Simulation summary

At the GW (G0W0 from PBE) level, Mg2AsBr [No. 160] shows a computed energy band gap of 0.99 eV.
According to DFT (PBE), MnFe2Ni2 [No. 107] (uniaxial strain ε = -1% along [001]) has an atomic volume of 10.8 Å³/atom.
According to SevenNet-0 (machine-learned potential), ordered Ta0.6Nb0.4C [No. 12] has a bulk modulus B of 306 GPa.
At the LAK level, corundum-type In2O3 [No. 167] ((0001) biaxial strain, ε = +1.2%) shows a harmonic mean of the directional hole effective masses of 2.921 m₀, an elastic strain energy of 3.163 meV per atom and an avg. in-plane stress (+ = tension) of 3.674 GPa.
At the DFT (PBE) level, Pt shows a bulk modulus B of 256 GPa. As measured, it has a bulk modulus of 278 GPa (compressibility).
According to DFT (PBE), Hg2SSe [P3m1] has a lowest zone-centre optic mode frequency (negative when imaginary) of 22.82 1/cm.
At the DFT (PBE) level, HfO2 [No. 29] (uniaxial strain ε = +2% along [100]) shows a maximum first-shell bond length around hafnium of 2.334 Å and a mean strain normal to the load axis of -0.376 %.
According to r2SCAN meta-GGA, Ge2Si [I-4m2] (-1% biaxial strain in the (110) plane) has a lowest zone-centre optic mode frequency (negative when imaginary) of 86.50 1/cm.
According to PBE+D3(BJ), ordered AlSe0.5S0.5 [No. 156] ((0001) biaxial strain, ε = -0.8%) has a lowest zone-centre optic mode frequency (negative when imaginary) of 22.35 1/cm.
At the DFT-LDA level, MgSnO2 [I4mm] shows an atomic volume of 16.5 Å³/atom.
At the HSE06@PBE level, GeSi2 [No. 44] shows a computed energy band gap of 1.06 eV.
According to DFT (PBEsol), HfZrSi2 [Pmn21] has an a of 3.767 Å, a unit cell dimension b of 6.882 Å, a c lattice constant of 5.238 Å, a density of 7.968 g cm⁻³ and a mean distance to the closest neighbouring atom of 2.578 Å.